Computed values

Q: What does r²SCAN give for cubic Rb2GeF6?
A: The formation enthalpy is -3.00 eV/atom.

Task: estimate the r2SCAN+rVV10 result for IrSbAs [P21/c, No. 14].
Answer: net spin moment 0.00 μB/atom

Task: estimate the RPBE against the same mixture result for LiTl2GaF6 [Fm-3m, No. 225] (compare: mixture).
Answer: ΔE_RPBE vs. competing-phase mixture 37 meV per atom

Task: estimate the PBE result for double perovskite Cs2NaSbCl6 [Fm-3m, No. 225].
Answer: mass per unit volume 3.14 g/cm^3, energy above the convex hull of competing phases 1 meV per atom and energy of cohesion 2.98 eV/atom

Q: What does r2SCAN+rVV10 give for Sr2Cu3O5 [Cmmm, No. 65]?
A: The net spin moment is 0.00 μB/atom.

Q: What does r²SCAN give for Mn2FeSb2 [Ibam]?
A: The max. atomic moment is 4.21 μB, the saturation magnetization is 0.68 T, the modulus of the electron spin polarization P(E_F) is 72 % and the FM stabilisation energy against the most favourable competing order is -98 meV per magnetic atom.

Task: estimate the r²SCAN result for Sr3Al2W2O12 [P-4m2, No. 115].
Answer: formation enthalpy -3.00 eV/atom

Q: What does r2SCAN+U give for FeVO2(OH)2 [Fdd2, No. 43]?
A: The volume is 8.2 Å³ per atom.

Q: What does r²SCAN give for CuCl4 [P21/c, No. 14]?
A: The volume is 24.9 Å³ per atom.

Task: estimate the constrained RPA (on r2SCAN's bands without spin) result for TiBr3 [P-1, No. 2].
Answer: Hund's exchange J_H of the frontier d bands from constrained RPA 0.40 eV, ratio of the intersite electron-transfer energy cost to the hopping-induced orbital broadening 3.07, frontier d-band interaction-to-bandwidth ratio U/W (cRPA) 4.70 and on-site Coulomb repulsion U in the frontier d bands from constrained RPA 3.6 eV

Q: What does r²SCAN give for Co2V3O10 [C2/m, No. 12]?
A: The volume is 9.1 Å³ per atom.

Task: estimate the PBE result for ZrSiSe [P4/nmm, No. 129].
Answer: mass per unit volume 5.81 g/cm^3, energy above the convex hull of competing phases -81 meV per atom, energy of cohesion 5.55 eV/atom and total DOS at the Fermi energy 0.09 per eV per atom
In experiments on it, the density is 5.98 g/cm³ (tetragonal, X-ray density).